Calculated properties

ordered GaP0.75As0.25 [Cmc21, no. 36], substitutional Ge on the As site (Ge_As), 1 in every 4 substituted
functional: r2SCAN
cell length a: 7.716 Å
b lattice parameter: 13.47 Å
lattice parameter c: 6.421 Å
mean distance between the dopant and its 4 nearest neighbours: 2.417 Å
relative change in volume per atom: 0.058 %

KNaSe2Zn, (001) thin film, with a thickness of about 8 Å, orientation given in the ordered crystal's own axes
functional: PBEsol
cell length a: 8.752 Å
b lattice parameter: 11.64 Å
mean distance to the closest neighbouring atom: 2.647 Å
thickness between the outermost atoms: 6.486 Å

Mg3Ni4P4 [C2/m, no. 12], substitutional Cu on the Ni site (Cu_Ni), 1 in every 12 substituted
functional: r2SCAN
cell length a: 7.352 Å
b lattice parameter: 12.25 Å
lattice parameter c: 3.770 Å
mean distance between the dopant and its 10 nearest neighbours: 2.563 Å
relative change in volume per atom: 0.751 %

AgAl3Ti2 [R-3m, no. 166], substitutional Hg on the Al site (Hg_Al), 1 in every 12 substituted
functional: r2SCAN
cell length a: 5.250 Å
lattice parameter c: 12.44 Å
mean distance between the dopant and its 6 nearest neighbours: 2.661 Å
relative change in volume per atom: 1.623 %